First-principles data

crystal & symmetry & case & functional & remark & result \\
\hline
Ga$_{2}$TeSe & P$\bar{6}$m2, no. 187 & neutral missing gallium atom (next to 1 Ga and 3 Se), 32-atom cell & PBEsol+D3(BJ) & doubtful & total spin moment per cell 0.000 Bohr magnetons; largest local spin magnetic moment μ$_{spin}$ 0.000 Bohr magnetons \\
Na$_{2}$GeO$_{3}$ & Cm, no. 8 & neutral missing sodium atom, 36-atom cell & r²SCAN & doubtful & total spin moment per cell 1 Bohr magnetons \\
Zn$_{3}$Al$_{2}$O$_{6}$ & R3m, no. 160 & neutral missing zinc atom (site 2 of 3), 44-atom cell & r²SCAN & - & total spin moment per cell 1.999 Bohr magnetons; largest local spin magnetic moment μ$_{spin}$ 0.445 Bohr magnetons \\
InAlI$_{4}$ & P2$_{1}$/m, no. 11 & neutral iodine interstitial, 24-atom cell & optB88-vdW & doubtful & total spin moment per cell 0.000 Bohr magnetons; largest local spin magnetic moment μ$_{spin}$ 0.000 Bohr magnetons \\
La$_{2}$YLu$_{3}$O$_{9}$ & P3m1, no. 156 & barium dopant on a lutetium site (site 2 of 3), 1 in 9 & GGA-PBEsol & - & total spin moment per cell 1 Bohr magnetons; largest local spin magnetic moment μ$_{spin}$ 0.159 Bohr magnetons \\
Bi$_{3}$O$_{4}$Br & P4/mmm, no. 123 & lead dopant on a bismuth site (8-fold site), 1 in 12 & vdW-DF & - & total spin moment per cell 1 Bohr magnetons; largest local spin magnetic moment μ$_{spin}$ 0.256 Bohr magnetons \\
ScInN$_{2}$ & P3m1, no. 156 & germanium dopant on a scandium site (site 1 of 3), 1 in 9 & LDA & doubtful & total spin moment per cell 0.113 Bohr magnetons; largest local spin magnetic moment μ$_{spin}$ 0.034 Bohr magnetons \\
BaAu2SnS4 & C2221 & V substituting for Sn, 1 in 4 & r²SCAN & - & total spin moment per cell 1 Bohr magnetons; largest local spin magnetic moment μ$_{spin}$ 1.018 Bohr magnetons \\